Calculated properties

With DD-r2SCANH, we obtain for ScB3O6 (P63/m) an excess of the least direct gap over the band gap by DD-r2SCANH of 0.00 eV.
With r²SCAN, we obtain for Ti2ReCu2H2 (I4mm) a formation energy of -0.17 eV per atom.
With GGA-PBE, we obtain for cesium hexachloroselenate (Cs2SeCl6) (Fm-3m) a magnetic moment of 0.00 μB per atom.
Calculations on 2H-molybdenum ditelluride (P63/mmc) with r2SCAN+D4 yield a density of 7.51 g/cm³ and an energy above competing phases of -79 meV/atom. When it is measured, the density is 7.7 g/cm³.